Calculated properties

lithium mercury arsenide (LiHgAs) (Fddd, orthorhombic) / r2SCAN meta-GGA / m<sub>e</sub>* (DOS): 0.35 mₑ / effective density of states at the conduction band edge at 300 K: 5.1e+18 cm^-3 / spacing of the two lowest CBs: 0.95 eV / effective hole mass: 0.67 mₑ / density of states effective mass of holes: 1.0 mₑ / valence-band effective DOS at 300 K: 2.7e+19 cm^-3